Calculated properties

When Y_Ir at the 60° 1/2⟨110⟩ dislocation in iridium (Fm-3m) (b = 1/2⟨110⟩, line direction ⟨110⟩, slip plane (111), defect spacing of 8.1 Å along the line) is calculated with PBEsol, the distance of its best site from the core's centre is 3.6 Å.